First-principles data

At the DFT (r2SCAN) level, Mg3Ga6Al4Sn3P16 (P-43n, No. 218) shows an incompressibility of 78 GPa.
At the DFT (r2SCAN) level, SrMnTeO6 (P312, No. 149) shows an incompressibility of 110 GPa.
According to DFT (PBEsol), ruthenium tetroxide (RuO4) (I-43m, No. 217) has an incompressibility of 3 GPa.
According to r2SCAN+rVV10, thallium niobium oxide (Tl2Nb4O11) (C2/c, No. 15) has an incompressibility of 63 GPa.
According to DFT (r2SCAN), CsPa3O2N4 (P-3m1) has an incompressibility of 128 GPa.
At the DFT (r2SCAN) level, gallium rhodium oxide (GaRh2O6) (P4_2/mnm, No. 136) shows an incompressibility of 242 GPa.
According to DFT (PBEsol), hafnium titanium nitride (Hf3Ti2N6) (R-3m, No. 166) has an incompressibility of 243 GPa.
According to DFT (r2SCAN), BaLaInHfO6 (Pc) has an incompressibility of 158 GPa.